{"formula": "AgO", "sg": "P21/c", "xc": "r2SCAN meta-GGA", "distance to the convex hull [meV atom⁻¹]": 0.0, "cohesive energy (E_coh) [eV/atom]": 3.01, "crystal density [g/cm^3]": 7.60, "measured": "density = 7.483 g/cm³ (298 K)"}